{"formula": "α-cristobalite SiO2(101) with 4.9 × 10¹⁴ NH2 cm⁻²", "case": "etch step (*O)3Si(OH) + H2O(g) → (*O)2Si(OH)2 + *OH (H2O breaking the Si-O back bond), A_cell = 1.63 nm²", "xc": "HSE06-D3(BJ)//r²SCAN+rVV10 with a CCSD(T) cluster correction", "remark": "r2SCAN+rVV10 missed its lab check on barriers; a higher saddle may lie on the way; the surface is metastable, as it has a lower form", "E_act (adsorbed reactants → TS) [eV]": 1.96, "transition-state energy minus the sum of the isolated reactant energies [eV]": 1.45, "reverse barrier [eV]": 1.40}
{"formula": "adsorbed AlI3 on Al3Sc(111) (mixed Al/Sc termination, Cl precoverage 8.6 nm⁻²)", "case": "slab cell with a surface area of 1.16 nm²", "xc": "rev-vdW-DF2", "remark": "this method missed its lab check on clean surfaces; it binds differently on the clean surface", "ΔE_ads relative to the clean surface (positive = weaker adsorption) [eV]": 1.80}